{"formula": "Au₅BiPd₆", "sg": "Immm", "xc": "r²SCAN", "formation energy [eV atom⁻¹]": -0.16}
{"formula": "stannite Cu₂HgS₄Sn", "xc": "r²SCAN", "formation energy [eV atom⁻¹]": -0.39}
{"formula": "Ag₈B₈CdO₃₂Zn₁₅", "sg": "I4̄", "xc": "r2SCANh", "formation energy [eV atom⁻¹]": -1.65}
{"formula": "Ba₂In₃Pt", "sg": "Cm", "xc": "r²SCAN", "formation energy [eV atom⁻¹]": -0.69}
{"formula": "AsSe₂", "sg": "C2/m", "xc": "r2SCAN+rVV10", "formation energy [eV atom⁻¹]": -0.08}
{"formula": "Mg4Ti5SnO16", "sg": "Cm", "xc": "r2SCANh", "formation energy [eV atom⁻¹]": -3.04}
{"formula": "Mg24Ni7FeO32", "sg": "Pm-3m", "xc": "r2SCAN+U", "formation energy [eV atom⁻¹]": -2.61}
{"formula": "O₉Se₃Sm₂", "sg": "P1̄", "experiment": "O9Se3Sm2 (phase not stated): formation enthalpy = -2827 kJ/mol (298.15 K, calorimetry)", "xc": "r²SCAN", "formation energy [eV atom⁻¹]": -2.02}
{"formula": "HfZn", "sg": "Cmcm", "xc": "r²SCAN", "formation energy [eV atom⁻¹]": -0.22}
{"formula": "Li2SiO3", "sg": "Cmc21", "experiment": "formation enthalpy = -1648.1 kJ/mol (298 K)", "xc": "r2SCAN+rVV10", "formation energy [eV atom⁻¹]": -2.77}
{"formula": "AsPdZr", "sg": "Pmmn", "xc": "r²SCAN", "formation energy [eV atom⁻¹]": -1.00}
{"formula": "Fe2Al2S5", "sg": "P2/c", "xc": "r2SCAN+rVV10", "formation energy [eV atom⁻¹]": -0.86}
{"formula": "Ba₃N₂O₁₂Si₆", "sg": "P3̄", "xc": "HSE", "formation energy [eV atom⁻¹]": -2.80}
{"formula": "Hf₃O₈Sr₂", "sg": "C2/m", "xc": "r2SCAN+rVV10", "formation energy [eV atom⁻¹]": -3.66}
{"formula": "Ba₄In₆O₁₃", "sg": "Iba2", "xc": "r²SCAN", "formation energy [eV atom⁻¹]": -2.20}
{"formula": "Ag₁₆MoO₄₈Ta₁₅", "sg": "P1", "xc": "r²SCAN", "formation energy [eV atom⁻¹]": -2.18}
{"formula": "BaF₄₈Sn₈Sr₇", "sg": "Fm3̄m", "xc": "r2SCAN0", "formation energy [eV atom⁻¹]": -3.39}
{"formula": "MoO₂", "sg": "Pnma", "experiment": "MoO2 (P21/c): formation enthalpy = -588.9 kJ/mol (298 K)", "xc": "r2SCAN+U", "formation energy [eV atom⁻¹]": -1.97}
{"formula": "Pb2V3O9", "sg": "Cc", "xc": "r2SCAN+U", "formation energy [eV atom⁻¹]": -2.17}
{"formula": "Li3ScI6", "sg": "C2", "xc": "r2SCAN+rVV10", "formation energy [eV atom⁻¹]": -1.39}
{"formula": "BaK₂O₇Ta₂", "sg": "I4/mmm", "xc": "r2SCAN+rVV10", "formation energy [eV atom⁻¹]": -3.05}
{"formula": "ZnSiAsP", "sg": "I212121", "xc": "HSE", "formation energy [eV atom⁻¹]": -0.32}
{"formula": "Al₁₆As₁₅PS₄₈", "sg": "Cm", "xc": "optB86b-vdW", "formation energy [eV atom⁻¹]": -0.63}
{"formula": "ScSe₃", "sg": "Cmcm", "xc": "optB86b-vdW", "formation energy [eV atom⁻¹]": -1.07}
{"formula": "BeCl₄Li₂", "sg": "Pnma", "experiment": "BeCl4Li2 (phase not stated): formation enthalpy = -1320 kJ/mol (298 K)", "xc": "r²SCAN", "formation energy [eV atom⁻¹]": -1.90}
{"formula": "InLaNi₂", "sg": "Pmma", "xc": "r²SCAN", "formation energy [eV atom⁻¹]": -0.42}
{"formula": "S₂SnTa", "sg": "P6₃/mmc", "xc": "r2SCAN+rVV10", "formation energy [eV atom⁻¹]": -0.97}
{"formula": "3R-NbS2", "sg": "R3m", "experiment": "NbS2 (phase not stated): formation enthalpy = -356 kJ/mol, or -1.23 eV/atom (298.15 K)", "xc": "rev-vdW-DF2", "formation energy [eV atom⁻¹]": -1.13}
{"formula": "Y2PtSe", "sg": "Cmcm", "xc": "optB86b-vdW", "formation energy [eV atom⁻¹]": -1.57}
{"formula": "Au₂Co₁₃", "sg": "P1̄", "xc": "r²SCAN", "formation energy [eV atom⁻¹]": 0.11}
{"formula": "hcp Gd", "sg": "P6₃/mmc", "xc": "r²SCAN", "formation energy [eV atom⁻¹]": 0.00}
{"formula": "CaAuCd", "sg": "Pnma", "xc": "r²SCAN", "formation energy [eV atom⁻¹]": -0.67}